DFT results

electron-induced dipolar dissociation of gaseous LuBr$_{3}$ into Br⁻ and LuBr$_{2}$⁺ by PBE0-D3(BJ)//ωB97X-D3(BJ) (remark: not checked against measurements) -> thermodynamic threshold energy at 0 K 8.14 eV
gas-phase dissociative electron attachment e⁻ + InMe2(OiPr) → InMe2⁻ + OiPr by CCSD(T)//ωB97X-D3(BJ) (remark: not checked against measurements) -> thermodynamic threshold energy at 0 K 2.28 eV
electron attachment to an isolated NbO(NH$_{2}$)$_{3}$ molecule with dissociation into neutral NbO(NH$_{2}$)$_{2}$ and the NH$_{2}$⁻ anion by ωB97M-V//ωB97X-D3(BJ) (remark: not checked against measurements; a structure keeps a stray imaginary mode) -> thermodynamic threshold energy at 0 K 3.33 eV
gas-phase EI fragmentation pathway NbF$_{5}$(AsH$_{3}$) + e⁻ → [NbF$_{5}$]⁺ + AsH$_{3}$ + 2e⁻ by B2GP-PLYP-D3(BJ)//ωB97X-D3(BJ) (remark: not checked against measurements) -> thermodynamic threshold energy at 0 K 13.72 eV
gas-phase dissociative electron attachment e⁻ + CuH(hfac) → Cu(hfac)⁻ + H, hfac: hexafluoroacetylacetonato by r²SCAN-D4//ωB97X-D3(BJ) (remark: not checked against measurements; the double hybrid and the other functionals disagree) -> thermodynamic threshold energy at 0 K 0.38 eV
the gas-phase dissociative ionization e⁻ + AlF(NH2) → AlF⁺ + NH2 + 2 e⁻ by ωB97M-V//ωB97X-D3(BJ) (remark: not checked against measurements) -> thermodynamic threshold energy at 0 K 11.91 eV
the gas-phase dissociative electron attachment e⁻ + Ti(MeCp)Br3 → Ti(MeCp)Br2⁻ + Br by PBE0-D3(BJ)//ωB97X-D3(BJ) (remark: not checked against measurements) -> thermodynamic threshold energy at 0 K 1.38 eV
the gas-phase dissociative electron attachment e⁻ + TaCl4(OEt) → TaCl3(OEt)⁻ + Cl by B2GP-PLYP-D3(BJ)//ωB97X-D3(BJ) (remark: not checked against measurements) -> thermodynamic threshold energy at 0 K 2.54 eV
the gas-phase dissociative electron attachment e⁻ + BCl2(OiPr) → BCl2⁻ + OiPr by CCSD(T)//ωB97X-D3(BJ) (remark: not checked against measurements) -> thermodynamic threshold energy at 0 K 4.53 eV
the gas-phase ion-pair formation e⁻ + AlH3(AsH3) → AlH2(AsH3)⁺ + H⁻ + e⁻ by ωB97M-V//ωB97X-D3(BJ) (remark: not checked against measurements) -> thermodynamic threshold energy at 0 K 8.73 eV
electron-induced dipolar dissociation of gaseous TaCl$_{2}$I into I⁻ and TaCl$_{2}$⁺ by CCSD(T)//ωB97X-D3(BJ) (remark: not checked against measurements; a ground state's spin is unsure) -> thermodynamic threshold energy at 0 K 8.11 eV
the gas-phase dissociative ionization e⁻ + GaH2I → GaHI + H⁺ + 2 e⁻ by B2GP-PLYP-D3(BJ)//ωB97X-D3(BJ) (remark: not checked against measurements) -> thermodynamic threshold energy at 0 K 16.75 eV
gas-phase dissociative electron attachment e⁻ + P(vinyl)2 → P(vinyl) + C2H3⁻ by PBE0-D3(BJ)//ωB97X-D3(BJ) (remark: not checked against measurements) -> thermodynamic threshold energy at 0 K 2.75 eV
reaction CH$_{2}$FCHF(g) + e⁻ → CH$_{2}$FCH(g) + F⁻(g), parent molecule: 1,2-difluoroethyl radical by PBE0-D3(BJ)//ωB97X-D3(BJ) (remark: not checked against measurements; a ground state's spin is unsure) -> thermodynamic threshold energy at 0 K 1.95 eV
gas-phase dissociative electron attachment e⁻ + cyclopentanone → C5H7O⁻ (SMILES O=C1[CH]CCC1) + H by CCSD(T)//ωB97X-D3(BJ) (remark: not checked against measurements) -> thermodynamic threshold energy at 0 K 2.30 eV
electron ionization of gaseous FeCl with loss of a neutral chlorine atom to leave Fe⁺ + 2e⁻ by r²SCAN-D4//ωB97X-D3(BJ) (remark: not checked against measurements; a ground state's spin is unsure) -> thermodynamic threshold energy at 0 K 11.63 eV
gas-phase ion-pair formation e⁻ + Rh(allyl)(CO)3 → Rh(allyl)(CO)2⁻ + CO⁺ + e⁻ by r²SCAN-D4//ωB97X-D3(BJ) (remark: not checked against measurements) -> thermodynamic threshold energy at 0 K 13.85 eV
electron attachment to an isolated GaCl(NH$_{2}$) molecule with dissociation into neutral GaCl and the NH$_{2}$⁻ anion by CCSD(T)//ωB97X-D3(BJ) (remark: not checked against measurements) -> thermodynamic threshold energy at 0 K 0.64 eV
the gas-phase dissociative electron attachment e⁻ + ZnMe(SiMe3) → Zn(SiMe3) + CH3⁻ by PBE0-D3(BJ)//ωB97X-D3(BJ) (remark: not checked against measurements) -> thermodynamic threshold energy at 0 K 2.92 eV
electron attachment to an isolated Zn(NCO)$_{2}$ molecule with dissociation into neutral Zn(NCO) and the NCO⁻ anion by ωB97M-V//ωB97X-D3(BJ) (remark: not checked against measurements) -> thermodynamic threshold energy at 0 K 0.91 eV
the gas-phase dissociative electron attachment e⁻ + CF3CHO → CF2CHO + F⁻, parent molecule: trifluoroacetaldehyde by r²SCAN-D4//ωB97X-D3(BJ) (remark: not checked against measurements) -> thermodynamic threshold energy at 0 K 1.30 eV
SiBr$_{3}$⁻ formation by electron attachment to gas-phase SiBr$_{4}$ with loss of a neutral bromine atom by PBE0-D3(BJ)//ωB97X-D3(BJ) (remark: not checked against measurements) -> thermodynamic threshold energy at 0 K 0.69 eV
gas-phase dissociative electron attachment e⁻ + BMe(OH) → BMe + OH⁻ by ωB97M-V//ωB97X-D3(BJ) (remark: not checked against measurements) -> thermodynamic threshold energy at 0 K 3.37 eV
gas-phase dissociative electron attachment e⁻ + Ga(acac)2 → Ga(acac) + acac⁻, acac: acetylacetonato by r²SCAN-D4//ωB97X-D3(BJ) (remark: not checked against measurements) -> thermodynamic threshold energy at 0 K -0.51 eV
the gas-phase ion-pair formation e⁻ + PEt3 → PEt2⁻ + C2H5⁺ + e⁻ by ωB97M-V//ωB97X-D3(BJ) (remark: not checked against measurements) -> thermodynamic threshold energy at 0 K 10.26 eV
the gas-phase ion-pair formation e⁻ + [AlMe2(OiPr)]2 → AlMe2(OiPr)⁺ + AlMe2(OiPr)⁻ + e⁻ by r²SCAN-D4//ωB97X-D3(BJ) (remark: not checked against measurements) -> thermodynamic threshold energy at 0 K 11.15 eV
gas-phase dissociative electron attachment e⁻ + Rh(CO)(CNMe) → Rh(CO)⁻ + CNMe, CNMe: methyl isocyanide by CCSD(T)//ωB97X-D3(BJ) (remark: not checked against measurements) -> thermodynamic threshold energy at 0 K 0.39 eV
the gas-phase dissociative electron attachment e⁻ + AcOEt → CH3C(O)OCH2 + CH3⁻, parent molecule: ethyl acetate by r²SCAN-D4//ωB97X-D3(BJ) (remark: not checked against measurements; a structure keeps a stray imaginary mode) -> thermodynamic threshold energy at 0 K 3.55 eV
electron-induced dipolar dissociation of gaseous Si$_{2}$F$_{6}$ into F⁻ and SiF$_{3}$SiF$_{2}$⁺, parent molecule: hexafluorodisilane by r²SCAN-D4//ωB97X-D3(BJ) (remark: not checked against measurements) -> thermodynamic threshold energy at 0 K 11.76 eV
gas-phase dissociative electron attachment e⁻ + ZnCl(hfac) → Zn(hfac)⁻ + Cl, hfac: hexafluoroacetylacetonato by ωB97M-V//ωB97X-D3(BJ) (remark: not checked against measurements) -> thermodynamic threshold energy at 0 K 2.05 eV
electron-induced dipolar dissociation of gaseous WFCl$_{5}$ into F⁻ and WCl$_{5}$⁺ by PBE0-D3(BJ)//ωB97X-D3(BJ) (remark: not checked against measurements) -> thermodynamic threshold energy at 0 K 9.04 eV
gas-phase reaction e + GeCl$_{3}$I → GeCl$_{3}$ + I⁺ + 2e by CCSD(T)//ωB97X-D3(BJ) (remark: not checked against measurements) -> thermodynamic threshold energy at 0 K 12.79 eV